First-principles data

r²SCAN gives NiV (P4/mmm) (+1% uniaxial deformation along [001]) an average Poisson strain of -0.293 %.

GGA-PBEsol gives Bi$_2$Ti$_6$Zn (P$\bar{6}$2m) (with the lattice vectors of Zr$_6$ZnBi$_2$) a density of electronic states g(E) within roughly 0.2 eV on either side of the Fermi level of 0.892 states/eV per atom.

r²SCAN gives NNiPtRu$_2$ (P4/mmm) (at 10 GPa) a bulk elastic modulus of 331 GPa.

MACE-MPA-0 (machine-learned potential) predicts that NiAgPd2Sn2 (P3m1) has a bulk elastic modulus of 103 GPa.